Computed values

Q: What does r²SCAN+rVV10 give for one H2 molecule in porous organosilicate glass (SiCOH) with a CH3:Si ratio of 2:3 (Si27C18O45H54 model) (at one cell's bottleneck, centred 2.78 Å from the nearest atom of the undisturbed glass, closest contact H to H 2.83 Å, at the transition state) (remark: the glass is a bond-switching model; a lower path may be missing)?
A: The molecular Bader charge is 0.00 e, the intramolecular bond distance is 0.744 Å, the maximum atomic displacement of the glass is 0.10 Å and the strain energy stored in the glass is 0.00 eV.

Task: estimate the r²SCAN+rVV10 result for one CO2 molecule in densified SiO2 glass (at one cell's lowest site, centred 2.48 Å from the nearest atom of the undisturbed glass, closest contact C to O 2.58 Å, at rest) (remark: the glass is a bond-switching model).
Answer: molecular Bader charge -0.03 e, largest bond distance within the molecule 1.168 Å, maximum atomic displacement of the glass 0.15 Å and strain energy stored in the glass 0.09 eV

Q: What does r²SCAN+rVV10 give for one CO molecule in a-SiCN:H with 21 at.% H (modeled as Si46N32C26H28) (at one cell's lowest site, centred 2.3 Å from the nearest atom of the undisturbed glass, closest contact O to H 2.40 Å, at rest) (remark: the glass is a bond-switching model; bonds of the glass change; for the intact gas, which may also react with the glass; counted from a lower form of the glass)?
A: The molecular Bader charge is -0.04 e, the intramolecular bond distance is 1.140 Å, the maximum atomic displacement of the glass is 0.58 Å and the strain energy stored in the glass is 0.01 eV.

Task: estimate the r²SCAN+rVV10 result for one CO2 molecule in amorphous Si:H at 10 at.% H concentration (cell composition H12Si108) (at one cell's lowest site, centred 2.11 Å from the nearest atom of the undisturbed glass, closest contact O to H 2.26 Å, at rest) (remark: a learned potential made the glass; for the intact gas, which may also react with the glass).
Answer: molecular Bader charge -0.10 e, largest bond distance within the molecule 1.169 Å, maximum atomic displacement of the glass 0.40 Å and strain energy stored in the glass 0.16 eV

Task: estimate the r²SCAN+rVV10 result for one H2O molecule in a-SiCN:H with 39 at.% H (modeled as Si36N22C28H54) (at one cell's bottleneck, centred 1.94 Å from the nearest atom of the undisturbed glass, closest contact H to H 1.90 Å, at the transition state) (remark: the glass is a bond-switching model; for the intact gas, which may also react with the glass).
Answer: molecular Bader charge -0.03 e, largest bond distance within the molecule 0.969 Å, maximum atomic displacement of the glass 0.53 Å and strain energy stored in the glass 0.15 eV

Q: What does r²SCAN+rVV10 give for one H2 molecule in phosphorus-doped oxide (PSG) with 1 P per 8 Si (Si32P4O74 cell) (at one cell's lowest site, centred 2.94 Å from the nearest atom of the undisturbed glass, closest contact H to O 2.60 Å, at rest) (remark: the glass is a bond-switching model)?
A: The molecular Bader charge is 0.00 e, the intramolecular bond distance is 0.746 Å, the maximum atomic displacement of the glass is 0.04 Å and the strain energy stored in the glass is 0.00 eV.

Q: What does r²SCAN+rVV10 give for one CO2 molecule in borophosphosilicate glass with three B and two P to 14 Si (modelled as Si28B6P4O75) (at one cell's lowest site, centred 2.8 Å from the nearest atom of the undisturbed glass, closest contact C to O 2.82 Å, at rest) (remark: the glass is a bond-switching model)?
A: The molecular Bader charge is -0.02 e, the largest bond distance within the molecule is 1.170 Å, the maximum atomic displacement of the glass is 0.10 Å and the strain energy stored in the glass is 0.02 eV.